DFT results

compound, symmetry, method, volume [A^3/atom]
ordered ZnSe0.5Te0.5, #160, Stillinger-Weber (force field), 25.6
Cu2HgSiSTe2Se, Cm, r2SCAN, 24.5